Crystal	Symmetry	Case	Method	Remark	Result
interstitial Ag in a-SiCN:H with 21 at.% H	-	charge +1, mean over cells' lowest sites	r2SCAN meta-GGA	the glass is a bond-switching model; the guest binds to a flaw of the glass in some cells	Bader charge of Ag 0.53 e; net magnetic moment (spin) 0.0 Bohr magnetons
orthorhombic rhodium monosilicide (RhSi)	Pnma, #62	silver diffusing by the vacancy mechanism, on Si's site, paired with a vacancy of Si, axes b < a < c	r2SCAN meta-GGA	-	silver Bader net charge in the minimum-energy state -0.02 e; magnetic moment of Ag in the lowest-energy state 0 Bohr magnetons; defect relaxation volume in the ground state 3.2 Å3; shortest Ag-Si distance in the lowest-energy state 2.55 Å; shortest Ag-Rh distance in the lowest-energy state 2.59 Å